First-principles data

## rhombohedral TiBaO3
GGA-PBE results
total energy with respect to the C2221 structure: -2.46 meV per atom